First-principles data

HSE06 hybrid DFT run on bixbyite indium(III) oxide (space group Ia-3), H–O defect pair (H_{i}–O_{i}), N↑ − N↓ equivalent to 1 μB at q = 0 and 0 μB at q = -1 (remark: one charge is never the lowest (negative U); such energies were too low in their lab check) finished: vertical photoionization energy for electron emission from charge state -1 = 2.11 eV
r2SCAN meta-GGA run on zinc-blende GaAs (space group F-43m), C on As's site next to a vacancy of As, net spin 1 μB at charge -1 and 0 μB at charge -2 (remark: one charge is never the lowest (negative U); the pair isn't bound at some charges; such energies were too low in their lab check) finished: vertical photoionization energy for electron emission from charge state -2 = 0.62 eV, vertical transition energy for radiative hole capture, initial charge state -2 = 0.33 eV